F6MnPa [R-3]
functional: r²SCAN+U shifted to the HSE06 gap
direct optical absorption onset E_onset at 1 μm⁻¹: 5.71 eV
theoretical absorption onset energy minus bandgap: 2.15 eV
direct optical absorption onset E_onset at 10 μm⁻¹: 5.83 eV
direct-transition absorption coefficient α(589 nm): 0.00 per μm
ideal solar cell efficiency for a 0.5 μm thick absorber with direct absorption only: 0.0 %